Computed values

formula & space group & case & theory & remark & result \\
\hline
alpha-quartz silica & - & boron–sulfur defect pair (BSi–SO), charge 0, spin 1/2, about C1 symmetry, nucleus: O with 2 Si at 1.61 Å, 3.19 Å from the atom with the most spin & HSE06 & - & p-projected spin magnetization within the atom's PAW sphere 0.008 electrons \\
HfO2 & Pca21 & C on O's site next to Ti on Hf's site, charge +1, spin 1/2, on the O site with 3 Hf at a mean 2.10 Å, about C1 symmetry, nucleus: C with 1 O at 1.41 Å, 1 Ti at 1.94 Å and 1 Hf at 2.28 Å, part of the defect and with the most spin & r2SCAN on HSE06 geometries & this charge is never the stable one; the electron may be partly the host's own & Voronoi spin population of the atom 0.616 electrons \\